Computed values

At the ωB97M-V//ωB97X-D3(BJ) level, gaseous RhBr(CO)⁻ (anion of: bromo(carbonyl)rhodium) shows a ground-state spin multiplicity of 2.

According to r2SCAN meta-GGA, an O atom (bonded to 2 In and 1 Zn at 1.91 to 2.12 Å) in non-crystalline In–Ga–Zn oxide with [In]:[Ga]:[Zn] = 4:2:3 (pristine, quenched model 5) (remark: such values missed their lab check; a learned potential made the glass) has a quadrupole coupling C_Q of ¹⁷O of 5.03 MHz and a field-gradient asymmetry η of 0.54.

According to RPBE//rev-vdW-DF2, H loss from adsorbed MoO2(NH2)Cl2 to give MoO2(NH)Cl2* and H* on β-Mo2N(001) with Mo/N termination (remark: this method puts whole depositions too far uphill) has a reaction energy (each species adsorbed separately) of 0.56 eV.

At the PBEsol + dilute-defect thermodynamics level, a native Ni interstitial (Ni_i) in Ni3Si in Pm-3m, no. 221 (remark: not checked against measurements; a host atom left its site as it relaxed; may not be converged with the cell's size) shows an effective formation energy at low temperature (stoichiometric crystal) of 3.85 eV.

At the r²SCAN ΔSCF on r²SCAN+rVV10 geometries level, a Zn atom (in CH3Zn; bonded to C, and to 3 Ir of the surface) of reacted ZnMe2 (split into CH3Zn (on Ir) and CH3 (on Ir)) on Ir(111) (clean surface) (adsorption density 0.98 nm⁻²) (remark: its lab check passed, but had no case like this; its calibration, in a metal, may not carry over; other products may be lower) shows a core-level Zn 2p3/2 binding energy (from the Fermi level, calibrated to one measured line) of 1020.74 eV.

At the r2SCAN meta-GGA level, an O atom (bonded to 2 In, 1 Ga and 1 Zn; 2.43 Å from the defect) at interstitial H (charge +1; as a hydroxyl; nearest metals Zn at 2.4 Å, Zn at 2.4 Å, In at 2.5 Å, Ga at 2.6 Å and Ga at 2.9 Å) in amorphous InGaZnO4 quenched at 3 K/ps (remark: not checked against measurements; a learned potential made the glass; includes a lasting rearrangement of the glass; without the cell's charged background, about 0.2 eV higher per unit of positive charge; with the core hole its sign may differ) shows an initial-state O 1s binding-energy shift (relative to its element's mean in the defect-free film) of -0.41 eV and an initial-state O 1s binding-energy shift (relative to the same atom without the defect) of -0.08 eV.

At the r2SCAN meta-GGA level, an interstitial Zn atom (Zn_i) in GeSi3 in P-4m2, no. 115 (ordered alloy) (remark: the spin is unsure; a lower state may be missing) shows a unpaired electrons (charge +2) of 0.0, a unpaired electrons (charge +1) of 1, a unpaired electrons (charge 0) of 0.0 and a local moment on the Zn atom (charge +1, in its PAW sphere) of 0.16 μB.

According to DFT-LDA, monoclinic (P21/c) Hf0.5Zr0.5O2 with Mn on 9.38% of the cation sites and compensating vacancies on 4.69% of the O sites (stress-free, one quasi-random Zr15Hf14Mn3O61 cell) (remark: not checked against measurements) has a mean optical permittivity of 5.23.